According to r2SCAN ΔSCF, an O atom (neighbours Ga at 1.92 Å (which has 4 O), In at 2.11 Å (5 O), In at 2.25 Å (6 O), In at 2.45 Å (5 O)) in amorphous indium gallium zinc oxide with an atomic ratio of In:Ga:Zn = 2:1:1 (quenched sample no. 3, free of defects) (remark: not checked against measurements; a learned potential made the glass) has a core-level O 1s binding-energy shift (relative to its element's mean in the defect-free film) of 0.48 eV.
According to HSE06-D3(BJ)//r2SCAN+rVV10, the reaction Y* + 3 F* + 3 HCl(g) → Y vacancy + YCl3(g) + 3 HF(g) at a top Y atom (originally bonded to 8 F) on YF3(010) (1.66 nm² cell) (remark: r2SCAN+rVV10 missed its lab check on which materials etch) has an overall reaction energy per atom removed of 5.91 eV.